Simulation summary

formula, symmetry, system, theory, cell volume per atom [Å³/atom]
Co-Ni compound CoNi₂, I4/mmm, -0.5% (001) biaxial strain, SevenNet-0 (machine-learned potential), 11